Formula & Symmetry & Method & Energy of mixing ΔE_mix (reference states: LaCoGe and LaIrGe, both in space group P4/nmm) [meV per atom] & νH & Polycrystalline P-wave velocity [km s⁻¹] & Aggregate shear-wave velocity VS [km s⁻¹] & Debye temperature from elastic constants [K] \\
\hline
La4CoIr3Ge4 & I-42m & PBEsol & 6.228 & 0.287 & 3.574 & 1.952 & 235.1 \\